gaseous Ta(CF3)Cl4, name: tetrachloro(trifluoromethyl)tantalum / ωB97X-D3(BJ) / largest Cl-Ta-Cl angle: 164 degrees